According to r2SCAN meta-GGA, As2GaNi7Te2 in I4/mmm, no. 139 has a worst-axis ρ_0λ of 87.0 ×10⁻¹⁶ Ω m².
According to r2SCAN+rVV10 shifted to the HSE06 gap, AlCsSe2 in C2/c, no. 15 has a long-wavelength refractive index of 2.03, a clamped-ion dielectric permittivity ε(∞) of 4.11, an optical constant n at 589 nm of 2.10, a long-wavelength Δn of 0.074, an optical anisotropy Δn (589 nm) of 0.082 and a reciprocal dispersive power of 21.
According to r2SCAN meta-GGA, Li4NiHgSn2 in P-4m2 has a total DOS at the Fermi energy calculated with SOC of 0.28 per eV per atom.
According to r2SCAN meta-GGA, ordered BaMg2In0.5Ga1.5 in P-4m2, no. 115 has a ⟨q_Bader⟩(Ba) of 1.17 e, a ⟨q_Bader⟩(Mg) of 1.30 e, a ⟨q_Bader⟩(In) of -1.38 e and a ⟨q_Bader⟩(Ga) of -2.05 e.
At the r2SCAN meta-GGA level, VGe2 in P6222 shows a N(E_F) of 0.38 per eV per atom.
At the r2SCAN+rVV10 level, C7H8N2O2 in Cc, no. 9 shows an electron effective mass at 10° from the normal to the bc plane of 1.3 m₀ and an effective mass m_n* for electrons 10° away from the c axis of 20 m₀.
At the r2SCAN+rVV10 level, C7H5AgN4 in P21/c shows an effective mass of electrons in the [101] direction of 1.4 m₀, an effective mass of electrons at an angle of 8° to [10−1] of 2.4 m₀ and a m_e*[010] of 3.2 m₀.
At the r2SCAN meta-GGA level, AlCaPdSi2 in I-4m2, no. 119 shows a computed energy gap of 0.00 eV.
At the HSE06 hybrid DFT level, Ga2O6SnSr in R-3, no. 148 shows a computed direct gap E_g^dir of 5.04 eV, a computed band-gap energy (incl. SOC) of 4.87 eV and a computed SOC-corrected minimum direct gap of 5.03 eV.
At the r2SCAN+rVV10 level, K2Po5 in C2/m shows a colour parameter L* of 74, a CIELAB a* (+ red, − green) of 0.00, a CIELAB b* (+ yellow, − blue) of -2 and a colour coordinate C* (CIELAB) of 2.
At the r2SCAN meta-GGA level, BeCoPt4 in P4/mmm, no. 123 shows a net magnetization of 0.47 Bohr magnetons per atom.
According to r2SCAN+rVV10, C2H5K2NO5S2 in P21/c has a minimum N–H interatomic distance of 1.03 angstrom, a minimum C–H interatomic distance of 1.09 angstrom, a minimum C–O interatomic distance of 1.25 angstrom, a minimum O–S interatomic distance of 1.48 angstrom, a S–S nearest-neighbor distance of 2.02 angstrom and a minimum K–O interatomic distance of 2.56 angstrom.
At the r2SCAN meta-GGA level, AsV5 in Cmmm, no. 65 shows a R(450 nm) of 54 %, a R(550 nm) of 53 %, a R(633 nm) of 54 % and a R(650 nm) of 55 %.
At the r2SCAN meta-GGA level, LaOSc2Zr in P4/mmm, no. 123 shows a worst-axis ρ_0λ of 15.0 ×10⁻¹⁶ Ω m² and a spin polarization P of the electric current of -5 %.
At the r2SCAN+rVV10 level, C6H5AgN2O2S in P21/c shows a hole density-of-states effective mass of 7.6 m₀, an effective valence band density of states (300 K) of 5.3e+20 cm⁻³ and a splitting of the top two valence bands of 0.00 eV.
At the r2SCAN meta-GGA level, In2Pd8Zn in C2/m, no. 12 shows a formation energy of -0.43 eV atom⁻¹.